Calculated properties

formula; space group; case; lab value; functional; remark; top zone-centre optical mode [cm-1]
diamond-structure Pb; -; -; -; rev-vdW-DF2; without LO-TO splitting; 103
BaO3Sn; #221; 8 GPa; BaO3Sn (cubic perovskite, Pm-3m): highest zone-centre phonon = 723 cm⁻¹ (single crystal, LO3 mode, flux-grown, far-IR spectroscopy); rigid-ion Morse (force field); without LO-TO splitting; 727